First-principles data

Q: What does LAK with a full core hole on r2SCAN geometries give for an O atom (neighbours Ga at 1.83 Å (which has 4 O), Zn at 1.99 Å (4 O), In at 2.04 Å (5 O)) in a-InGaZnO4 at a low density of 5.24 g/cm³ (defect-free cell from quench 7, reconstructed into a lower-energy geometry, 1 eV spectral smearing, energy scale anchored to the experimental peak of ZnO) (remark: such values missed their lab check; a learned potential made the glass)?
A: The O K-edge onset energy (σ = 0.25 Mb) is 531.62 eV, the O K-edge XAS intensity-weighted average energy (IWAE, 528–548 eV) is 538.46 eV, the energy of the 1st of 3 peaks in the oxygen K-edge X-ray absorption spectrum is 534.2 eV, the absorption peak position E_peak at the O K edge (peak 2 of 3) is 537.7 eV and the E_peak (O K-edge absorption, peak 3 of 3) is 540.9 eV.